DFT results

Formula & Symmetry & Functional & Atomic volume [Å3/atom] \\
\hline
tetragonal ZrTmSb & I4/mmm & r²SCAN & 24.7 \\